Calculated properties

At the GGA-PBEsol level, SnSiO4 (Pmmm) shows a V/N of 10.1 A^3/atom.
According to rVV10, triclinic C16H10HgN4O2 (#2) (at 4 GPa) has an orientationally averaged effective hole mass (harmonic average) of 1.215 m0.
At the TPSS level, rocksalt scandium mononitride (#225) (remark: doubtful: the gap is so narrow that the bands may be crossed or inverted) shows a computed Eg of 0.04 eV. In experiments on ScN (Fm-3m), the band gap is 0.9 eV.
At the r²SCAN level, AuIn2 (Pnma) (+2% biaxial strain in the (010) plane) shows a unit cell dimension a of 7.670 angstrom, a lattice constant b of 4.069 angstrom, a c of 8.788 angstrom, a volumetric mass density of 10.33 g/cm³, an average nearest-neighbor distance ⟨dNN⟩ of 2.848 angstrom and a distance from indium to the closest atom in its first coordination shell of 2.770 angstrom. Measurements on unstrained AuIn2 (Fm-3m) find a density of 10.3 g/cm³.
According to r²SCAN, LiAuCl2 (R-3m) has a V/N of 21.2 A^3/atom.
At the HSE level, tetragonal AuFe4Hf5 (#123) (on the lattice of Ti5Fe4Au) shows a computed Eg of 0.00 eV.
At the r²SCANh level, In2AlP2As (P3m1) (+0.8% biaxial strain in the (0001) plane) shows a computed Eg of 1.55 eV.
According to HSE, RbCr5S8 (C2/m) (+0.5% biaxial strain in the (001) plane) has a magnetic moment of 1.07 Bohr magnetons per atom.
At the HSE06+D3(BJ) level, triclinic C6H14N4O4Te2 (#2) (at 1 GPa) shows a computed Eg (direct) of 2.525 eV.
At the MGGAC level, monoclinic Cr3MoNbC2 (#8) (+2% uniaxial strain along [001]) (remark: doubtful: the average over energy may be far from the value at the Fermi level itself, and can even change the other way) shows an electronic DOS in a window of about ±0.2 eV centered on the Fermi energy of 0.608 states/eV per atom.
According to GGA-PBEsol, rhombohedral IrKTe2 (#166) has a bulk elastic modulus of 48 GPa.
According to GGA-PBEsol, rhombohedral CrTi3Ge4 (#166) has a volumetric mass density of 6.406 g/cm³, an average nearest-neighbor distance ⟨dNN⟩ of 2.550 angstrom, a unit cell dimension a of 3.961 angstrom, a c of 27.82 angstrom and an average distance from the Ge site to its 6 nearest neighbors of 2.566 angstrom.
At the HSE level, orthorhombic ordered MgS0.25Se0.5Te0.25 (#39) shows a V/N of 26.9 A^3/atom.
According to vdW-DF-cx, monoclinic NiCuO2 (#12) has an electronic DOS in a window of about ±0.4 eV centered on the Fermi energy of 0.541 states/eV per atom and a maximum spin magnetic moment on a single atom of 0.663 Bohr magnetons.
According to GGA-PBEsol, Ag4Cd2Si2SeSTe6 (P1) has a V/N of 28.5 A^3/atom.
According to GGA-PBEsol, rhombohedral Rh3Ti2Y2 (#166) has a V/N of 19.5 A^3/atom.